1. amorphous In-Ga mixed oxide with a molar In-to-Ga ratio of 1:2, Ga atom (bonded to 4 O; 1.78 Å from the defect) at an O vacancy with one H 3.4 Å away (charge +1; as H on metal; the missing O was bonded to 1 In and 3 Ga; the metals nearest to the vacant site are Ga at 1.8 Å, Ga at 2.0 Å, Ga at 2.2 Å, In at 2.7 Å and Ga at 3.3 Å): DFT-r2SCAN (remark: not checked against measurements; a learned potential made the glass; without the cell's charged background, about 0.2 eV higher per unit of positive charge; with the core hole its sign may differ) initial-state Ga 1s core-level binding energy shift relative to the Ga average in the defect-free film -0.13 eV, initial-state Ga 1s core-level shift (CLS) from the same atom's binding energy in the pristine structure 0.20 eV
2. SiH₃* on Ni/Si-terminated NiSi(111) bearing 1.3 pre-adsorbed N,N′-diisopropylacetamidinate (iPr-amd) ligands per nm², 1.54 nm² cell, iPr-amd: N,N'-diisopropylacetamidinate: optB88-vdW//rev-vdW-DF2 (remark: the same calculation in rev-vdW-DF2 missed its lab check on clean surfaces; the clean surface's cell may differ in width) adsorption energy penalty vs. the clean surface (positive = weaker binding) 0.09 eV
3. a shorted capacitor of wurtzite Al0.67Sc0.33N (0001) between Ti-ended TiN(111) electrodes, 8 cation planes thick, ordered alloy with zigzag chains of the rarer cation, rock-salt TiN strained to fit the film, single domain, with Y in place of all the outermost cations at its top interface: r2SCAN+rVV10 (remark: not checked against measurements; the electrode is strained by up to 5.6%; an interface reacted; carriers spilled into the film in r2SCAN+rVV10, so barriers and fields reflect a pinned band edge, not the interface; such voltages were far off in lab checks, mostly with the wrong sign) Vbi at D = 0 (top electron barrier minus bottom) -1.08 V
4. bare Cu2O(111), C atom (in CH3; bonded to 3 H, and to O of the surface; one of 2 alike) of reacted AlMe3 (split into CH3Al (on O), CH3 (on O) and CH3CuO (with CuO from the slab, with no bond to the surface)), coverage 0.81 per nm²: HSE06 ΔSCF on r2SCAN+rVV10 geometries (remark: its lab check passed, but had no case like this; another termination may be more stable; the surface is metastable, as it has a lower form; includes a rearrangement of the slab; other products may be lower; less sure, as electrons probably drifted into a level that the hole pulls down) BE(C 1s) relative to E_vac of the surface prior to adsorption (single-line experimental calibration) 291.30 eV
5. Ge₄SeS₃ in P-1, substitutional Bi impurity at the S site, ordered alloy, Wyckoff position 2i, coordinated by 3 Ge at an average distance of 2.43 Å: DD-RSH-CAM (remark: a charge may not be stable; a further charge may be stable; this method missed its lab check) maximum stable charge state, q_max 1 e
6. tetragonal (P42/nmc) Hf0.5Zr0.5O2 with Ba on 3.12% of the cation sites and compensating vacancies on 1.56% of the O sites, clamped to the polar phase's (111) plane at +3% biaxial strain, in its own lowest orientation, one quasi-random Zr16Hf15BaO63 cell: DFT (LDA) (remark: not checked against measurements; the tetragonal cell is distorted, and is tetragonal only on average) second-longest pseudocubic lattice parameter 5.120 Å
7. H interstitial near the interface of a-Al₂O₃ and the (-201) face of β-phase Ga₂O₃, 4.3 Å into the β-Ga2O3 from interface 1, bonded to 1 O at charge +1, bonded to 2 Ga at charge -1: DFT-HSE06 (remark: one site in one model) net spin polarization N↑ − N↓ in charge state -1 0.00 μ_B, nearest-neighbour distance of the H atom (H–Ga), q = -1 1.673 Å, q_IAO(H), charge state -1 -0.17 e
8. SiF₂I(ads) → SiF₂(ads) + I(ads) on Ti₅Si₃(0001) with mixed Si/Ti termination: harmonic transition-state theory on optB88-vdW//rev-vdW-DF2 (remark: the same calculation in rev-vdW-DF2 missed its lab check on barriers; the program warned about an electronic state; the barrier may be far too high, as the top wasn't joined to the reactant; no saddle, as the path falls straight to the products) log10 of the forward rate constant in s⁻¹ at 200 °C 4.5, log10 of the forward rate constant in s⁻¹ at 300 °C 5.8, log10 of the forward rate constant in s⁻¹ at 400 °C 6.8, 300 °C reverse rate constant per site at unit coverages, log10(k/s⁻¹) -5.4
9. gaseous MeNO2, name: nitromethane: binary-encounter-Bethe (BEB) theory on G0W0 levels//ωB97X-D3(BJ) (remark: not checked against measurements) total cross section for ionization by electron impact at 12 eV 0.0251 Å², total cross section for ionization by electron impact at 15 eV 0.531 Å², total cross section for ionization by electron impact at 20 eV 1.73 Å², total cross section for ionization by electron impact at 30 eV 4.10 Å², total cross section for ionization by electron impact at 50 eV 6.49 Å², total cross section for ionization by electron impact at 70 eV 7.30 Å²
10. adatom of N on free-standing monolayer ZrNCl (β): DFT-HSE06 (remark: the same atoms are lower as another defect; not checked against measurements) E_f(q = 0), N₂ gas reference 5.12 eV
11. gaseous AuS, name: gold monosulfide: binary-encounter-Bethe (BEB) theory on G0W0 levels//ωB97X-D3(BJ) (remark: not checked against measurements) total cross section for ionization by electron impact at 70 eV 10.6 Å², total cross section for ionization by electron impact at 100 eV 10.2 Å², total cross section for ionization by electron impact at 200 eV 8.07 Å², total cross section for ionization by electron impact at 500 eV 4.75 Å², total cross section for ionization by electron impact at 1000 eV 2.89 Å²
12. initially unpassivated silver (111) surface with hydrogen adsorbed to an areal density of 3.5 atoms/nm², A = 0.86 nm² per surface cell: RPBE//r2SCAN+rVV10 (remark: r2SCAN+rVV10 missed its lab check on level shifts) work function Φ 4.35 eV, shift in work function (ΔΦ) caused by the surface modification 0.09 eV